First-principles data

Crystal & Symmetry & Case & Functional & Result \\
\hline
Ag2SiTe3 & Cc & - & r²SCAN+rVV10 & square root of the per-axis mean-square displacement (MSD) of Ag at 0 K 0.057 Å; square root of the per-axis mean-square displacement (MSD) of Si at 0 K 0.053 Å; square root of the per-axis mean-square displacement (MSD) of Te at 0 K 0.044 Å \\
Ba(IO3)2 & C2/c & holes & HSE06+SOC & Seebeck coefficient (1e+18 cm⁻³ doping, 300 K) 657 uV/K; Seebeck coefficient (1e+19 cm⁻³ doping, 300 K) 459 uV/K; Seebeck coefficient (1e+20 cm⁻³ doping, 300 K) 263 uV/K; Seebeck coefficient (1e+21 cm⁻³ doping, 300 K) 94 uV/K \\
GdCrO4 & I4122 & - & r²SCAN+U & square root of the per-axis mean-square displacement (MSD) of Gd at 298 K 0.070 Å; square root of the per-axis mean-square displacement (MSD) of Cr at 298 K 0.068 Å; square root of the per-axis mean-square displacement (MSD) of O at 298 K 0.098 Å \\
CoGaRhO4 & P4122 & - & r²SCAN+U shifted to the HSE06 gap & ordinary index n_o at 589 nm (E ⊥ c) 2.36; refractive index for 589 nm light polarised parallel to the c-axis 2.37 \\
monoclinic Np₂CeRb₂S₆ & C2/m & - & r²SCAN+rVV10 & calculated E_g (with SOC) 0.17 eV \\
Y4IrSi3 & Pmm2 & 193Ir Mössbauer spectrum & r²SCAN & Mössbauer quadrupole splitting of iridium -4.00 mm/s; V_zz at the Ir nucleus -24.9 ×10²¹ V/m²; Ir-site field-gradient asymmetry parameter 0.50 \\
rhombohedral CrCuF₆ & R3̄ & for T = 300 K & r²SCAN+U & phonon frequency below which 50% of the heat is carried for a grain size of 100 nm 104 cm-1; phonon frequency below which 90% of the heat is carried for a grain size of 100 nm 234 cm-1 \\
triclinic InZn₃CuS₅ & P1 & - & GW (G0W0@r²SCAN) & calculated min. direct gap 2.31 eV; calculated E_g (with SOC) 2.30 eV; calculated lowest direct energy gap with spin–orbit effects 2.30 eV \\